First-principles data

Within hybrid DFT (HSE06), CoSb₂O₄ in P4₂/m, tetragonal is found to have a computed bandgap energy of 3.01 eV.

Within DFT (r2SCAN), V₆ScGe₆ in P6/mmm, hexagonal is found to have a computed bandgap energy of 0.00 eV.

HgAg₅Cl₁₂ in P1̄, triclinic was studied in hybrid DFT (HSE06), where its maximum absolute local magnetic moment on Ag (atomic-sphere integration) equals 0.42 μB and its maximum absolute local magnetic moment on Cl (atomic-sphere integration) equals 0.25 μB.

Pt₂IrNi₈ in P1̄, triclinic was studied in DFT (r2SCAN), where its mean net atomic charge of Ni from Bader analysis equals 0.21 e, its mean net atomic charge of Ir from Bader analysis equals -0.42 e and its mean net atomic charge of Pt from Bader analysis equals -0.62 e.